Simulation summary

Compound & Case & Theory & Result \\
\hline
C6H6O7²⁻(aq) & singlet, closed by a hydrogen bond from an acidic OH to another of its oxygens, protonated at alcohol O and carboxyl O; ligand, in any protonation state: citrate & ωB97M-V/SMD//B3LYP-D4 with no outer waters & HOMO energy -9.614 eV; LUMO energy (may be a diffuse state) 1.037 eV; continuum solvation energy -755.1 kJ/mol; dipole moment (about the center of mass) 6.22 D \\
aqueous [InF2(OH)(H2O)3] & octahedral, singlet & ωB97M-V/SMD//B3LYP-D4 with no outer waters & HOMO energy -10.644 eV; LUMO energy (may be a diffuse state) 0.189 eV; continuum solvation energy -202.4 kJ/mol; dipole moment 11.69 D \\